With r2SCAN meta-GGA, we obtain for the (101) surface of PbLa2O5 (Pnma) a surface energy of 0.83 J/m².

Calculations on K2HfReO6 (#225) with r2SCAN+rVV10 yield a density of 7.08 g/cm³, a cohesive energy of 5.93 eV/atom and a states at Fermi level of 0.224 per eV per atom.